Simulation summary

When the band of the symmetric C-H stretch of CH3 bonded to C (one mode per cell) at the reacting site after the step O-H* + Si(nPr)(OMe)3 → O-Si(nPr)(OMe)2* + MeOH on SiO2(101) (α-cristobalite, 4.9 single silanols/nm²) (1.6 nm² surface cell) is calculated with rev-vdW-DF2 (remark: such values missed their lab check in r2SCAN+rVV10; the product may have lower forms), the vibrational frequency in the harmonic approximation is 2929 cm⁻¹.

We ran DFT (PBEsol) on the band of the symmetric N-H stretch of weakly hydrogen-bonded NH2 bonded to Hf and Si (one mode per cell) at the reacting site after the step N-HfCl3* + NH3 → N-HfCl2(NH2)* + HCl (earlier: HfCl4 binds at N-H and loses Cl as HCl) on β-Si3N4(0001) with 6.0 NH2 and 6.0 NH per nm² (1.5 nm² cell) (remark: such values missed their lab check in r2SCAN+rVV10; the product may have lower forms) and found that its vibrational frequency in the harmonic approximation is 3379 cm⁻¹.

We ran rev-vdW-DF2 on the band of the umbrella of CH3 bonded to C (mixed with the wag of CH2 bonded to C and N; one mode per cell) at the reacting site after the step Si-H* + Hf(NEtMe)4 → Si-NEtMe* + HfH(NEtMe)3 on Si(100)-(2×1), with one H on each dimer atom (1.2 nm² cell) (remark: the product may have lower forms) and found that its vibrational frequency in the harmonic approximation is 1352 cm⁻¹.

When C on Al's site next to interstitial O in α-Al2O3 [R-3c] (charge -3, C1 symmetry, local vibrational mode: the highest of 3, shared by the defect's O and C) is calculated with PBEsol at r²SCAN's lattice (remark: its lab check passed, but had no case like this), the vibrational frequency in the harmonic approximation is 1617 cm⁻¹.

When the band of the Si-N stretch of N bonded to two C, Hf and Si (mixed with the skeletal bend at N bonded to two C, Hf and Si; symmetric Si-C stretch of CH3 bonded to Si; one mode per cell) at the reacting site after the step O-H* + SiMe2(NMe2)2 → O-SiMe2(NMe2)* + HNMe2 on hydroxylated (-111) face of monoclinic-phase HfO2 with singly coordinated OH at 2.3 nm⁻² and bridging OH at 2.3 nm⁻² (1.3 nm² surface cell) is calculated with r²SCAN+rVV10 (remark: such values missed their lab check in r2SCAN+rVV10; the product may have lower forms), the vibrational frequency in the harmonic approximation is 607 cm⁻¹ and the ν̃_harm with H replaced by ²H is 538 cm⁻¹.